Q: What does r2SCAN+rVV10 give for Cu1 Li1 S1 in Cmcm, no. 63?
A: The formation energy from the elements is -0.73 eV per atom.